First-principles data

With HSE06 hybrid DFT, we obtain for Si on Hf's site near the interface of amorphous HfO2 on amorphous InGaZnO4 (2.6 Å into the amorphous HfO2 from interface 1) (remark: one site in one model; a metastable level; includes a wider rearrangement of the stack; involves a charge at which the stack's own anions bond to each other; this method missed its lab check) a transition level above valence band of amorphous InGaZnO4 (+2/+1) of 2.53 eV.
Calculations on oxygen vacancy with incorporated sulfur near the interface between amorphous SiO<sub>2</sub> and the amorphous InGaZnO<sub>4</sub> beneath it (in the amorphous InGaZnO<sub>4</sub>, 0.8 Å away from interface 1) with HISS (remark: one site in one model; one charge is only metastable; the passivant doesn't stay bonded at the defect; includes a wider rearrangement of the stack; an unsure charge correction; its depth differs with its charge; the same calculation in HSE06 missed its lab check) yield a transition level above valence band of amorphous InGaZnO4 (+6/+5) of 5.10 eV.
With TASK, we obtain for Mo on Al's site near the interface of amorphous Al2O3 on amorphous InGaZnO4 (0.6 Å into the amorphous Al2O3 from interface 2, at a site bonded to 4 O) (remark: one site in one model; includes a wider rearrangement of the stack; not converged with the cell's size; the same calculation in HSE06 missed its lab check) a transition level above valence band of amorphous InGaZnO4 (+2/+1) of 2.10 eV.